Computed values

ordered Sn₀.₂₅Ge₀.₇₅O₂ (Cmmm, orthorhombic), -4.5% [001] uniaxial strain, lateral dimensions fixed
functional: PBE
calculated bandgap: 1.6 eV

WSeTe (P63mc)
functional: PBEsol
calculated bandgap: 0.7 eV

alpha-lithium aluminate (R3̄m, rhombohedral), (0001) in-plane biaxial strain of +2.4%, no out-of-plane cell relaxation
functional: r2SCAN
calculated bandgap: 6.6 eV

Hg₂Zn₃SeTe₄ (Imm2, orthorhombic), (001) in-plane biaxial strain of +3%, no out-of-plane cell relaxation
functional: LDA
calculated bandgap: 0.0 eV